Calculated properties

Calculations on Cd1 F6 He2 Ti1 in Fm-3m with DFT-LDA yield a one-third of the trace of the high-frequency dielectric tensor of 2.480, a direction-averaged n(0) of 1.575 and a double refraction (n_e − n_o) of 0.000.

With DFT (PBEsol), we obtain for Ac1 Br1 S1 in P4/nmm a one-third of the trace of the high-frequency dielectric tensor of 5.027, a direction-averaged n(0) of 2.242 and a double refraction (n_e − n_o) of -0.096.